[r²SCAN with half a core hole] a-InGaZnO4 (cooling rate 3 K/ps), O atom (neighbours Ga at 1.82 Å (which has 4 O), Zn at 1.90 Å (4 O), Zn at 1.94 Å (4 O)), defect-free, quenched sample 7, 1 eV broadening, energy scale calibrated to ZnO's measured peak (remark: such values missed their lab check; a learned potential made the glass): leading-edge position of the O K-edge XAS at σ_abs = 0.25 Mb = 532.53 eV, O K-edge XAS intensity-weighted average energy (IWAE, 528–548 eV) = 539.22 eV, O K-edge XANES peak energy (peak 1 of 3) = 534.3 eV, O K-edge absorption peak energy (2nd of 3 peaks) = 537.0 eV, O K-edge absorption peak energy (3rd of 3 peaks) = 542.3 eV
[r²SCAN with a full core hole] amorphous In-Ga-Zn oxide (In:Ga:Zn = 10:1:1), O atom (of a hydroxyl; neighbours Zn at 1.99 Å (which has 5 O), In at 2.25 Å (6 O), In at 2.33 Å (5 O); H at 0.988 Å; 0.99 Å from the defect) at interstitial H (charge +1; as a hydroxyl; nearest metals Zn at 2.5 Å, In at 2.8 Å, In at 2.9 Å, In at 2.9 Å and In at 3.0 Å), 1 eV broadening, energy scale calibrated to ZnO's measured peak (remark: such values missed their lab check; a learned potential made the glass): leading-edge position of the O K-edge XAS at σ_abs = 0.25 Mb = 533.34 eV, O K-edge XAS intensity-weighted average energy (IWAE, 528–548 eV) = 539.38 eV, O K-edge NEXAFS peak energy (sole peak) = 538.6 eV
[r²SCAN with a full core hole] amorphous In-Ga-Zn-O (In:Ga:Zn = 2:1:3), O atom (neighbours Zn at 1.83 Å (which has 4 O), Zn at 1.87 Å (4 O), In at 2.08 Å (5 O)), defect-free, quenched sample 7, 1 eV broadening, energy scale calibrated to ZnO's measured peak (remark: such values missed their lab check; a learned potential made the glass): leading-edge position of the O K-edge XAS at σ_abs = 0.25 Mb = 531.74 eV, O K-edge XAS intensity-weighted average energy (IWAE, 528–548 eV) = 538.77 eV, O K-edge XANES peak energy (peak 1 of 4) = 534.0 eV, O K-edge absorption peak energy (2nd of 4 peaks) = 537.1 eV, O K-edge absorption peak energy (3rd of 4 peaks) = 540.2 eV, O K-edge XAS peak position (4th of 4 peaks) = 543.9 eV
[r²SCAN with half a core hole] amorphous Ga-Zn oxide (Ga:Zn = 5:1), O atom (neighbours Ga at 1.82 Å (which has 4 O), Zn at 1.99 Å (5 O), Zn at 2.04 Å (6 O), Ga at 2.29 Å (5 O)), defect-free, quenched sample 3, 1 eV broadening, energy scale calibrated to ZnO's measured peak (remark: such values missed their lab check; a learned potential made the glass): leading-edge position of the O K-edge XAS at σ_abs = 0.25 Mb = 532.30 eV, O K-edge XAS intensity-weighted average energy (IWAE, 528–548 eV) = 539.17 eV, O K-edge XANES peak energy (peak 1 of 2) = 534.9 eV, O K-edge absorption peak energy (2nd of 2 peaks) = 540.9 eV
[r²SCAN with a full core hole] amorphous Ga-Zn oxide (Ga:Zn = 1:5), O atom (neighbours Zn at 1.89 Å (which has 4 O), Zn at 1.91 Å (4 O), Zn at 1.92 Å (4 O)), defect-free, quenched sample 6, 1 eV broadening, energy scale calibrated to ZnO's measured peak (remark: such values missed their lab check; a learned potential made the glass): leading-edge position of the O K-edge XAS at σ_abs = 0.25 Mb = 531.64 eV, O K-edge XAS intensity-weighted average energy (IWAE, 528–548 eV) = 538.54 eV, O K-edge XANES peak energy (peak 1 of 2) = 534.0 eV, O K-edge absorption peak energy (2nd of 2 peaks) = 544.9 eV
[r²SCAN with a full core hole] amorphous indium zinc oxide with an atomic In:Zn ratio of 1:2, O atom (neighbours Zn at 1.92 Å (which has 3 O), Zn at 1.96 Å (4 O), Zn at 2.03 Å (4 O), Zn at 2.06 Å (5 O); 2.75 Å from the defect) at an O vacancy (charge +2; the missing O was bonded to 1 In and 3 Zn; nearest metals In at 2.3 Å, Zn at 2.4 Å, Zn at 2.5 Å, Zn at 2.7 Å and Zn at 3.3 Å), 1 eV broadening, energy scale calibrated to ZnO's measured peak (remark: such values missed their lab check; a learned potential made the glass): leading-edge position of the O K-edge XAS at σ_abs = 0.25 Mb = 532.05 eV, O K-edge XAS intensity-weighted average energy (IWAE, 528–548 eV) = 538.56 eV, O K-edge XANES peak energy (peak 1 of 2) = 533.9 eV, O K-edge absorption peak energy (2nd of 2 peaks) = 540.4 eV
[LAK with a full core hole on r²SCAN geometries] amorphous form of Ga2O3, O atom (neighbours Ga at 1.79 Å (which has 4 O), Ga at 1.84 Å (4 O)), defect-free, quenched sample 6, 1 eV broadening, energy scale calibrated to ZnO's measured peak (remark: such values missed their lab check; a learned potential made the glass): leading-edge position of the O K-edge XAS at σ_abs = 0.25 Mb = 531.74 eV, O K-edge XAS intensity-weighted average energy (IWAE, 528–548 eV) = 538.18 eV, O K-edge XANES peak energy (peak 1 of 2) = 533.7 eV, O K-edge absorption peak energy (2nd of 2 peaks) = 540.9 eV
[LAK with a full core hole on r²SCAN geometries] amorphous indium gallium oxide with an atomic In:Ga ratio of 2:1, O atom (neighbours Ga at 2.01 Å (which has 5 O), In at 2.14 Å (5 O), In at 2.15 Å (6 O), In at 2.37 Å (6 O)), defect-free, quenched sample 4, 1 eV broadening, energy scale calibrated to ZnO's measured peak (remark: such values missed their lab check; a learned potential made the glass): leading-edge position of the O K-edge XAS at σ_abs = 0.25 Mb = 531.84 eV, O K-edge XAS intensity-weighted average energy (IWAE, 528–548 eV) = 538.59 eV, O K-edge XANES peak energy (peak 1 of 3) = 533.3 eV, O K-edge absorption peak energy (2nd of 3 peaks) = 537.4 eV, O K-edge absorption peak energy (3rd of 3 peaks) = 540.5 eV